Calculated properties

O interstitial defect near the interface between SiO2 and the underlying Si3N4, d = 5.8 Å into a-SiO2 (interface 1), coordination 1 O + 1 Si for charge 0 and 2 Si for charge -2
functional: HSE
remark: one site in one model; a metastable level; its depth differs with its charge; this method missed its lab check
transition level above valence band of amorphous Si3N4 (0/-1): 1.23 eV
transition level below conduction band of amorphous Si3N4 (0/-1): 3.22 eV
transition level above valence band of amorphous SiO2 (0/-1): 3.61 eV
transition level below conduction band of amorphous SiO2 (0/-1): 3.86 eV